Simulation summary

rhombohedral ordered Sr0.5Ca0.5O (space group R-3m), (2+2) SL by r2SCAN -> harmonic mean of the directional hole effective masses 1.043 m_e, isotropic shear modulus μ (Hill approximation) 68.24 GPa, E_VRH 167.8 GPa, νH 0.230, vL (polycrystal) 6.751 km s⁻¹, transverse acoustic velocity vT in polycrystalline form 4.000 km s⁻¹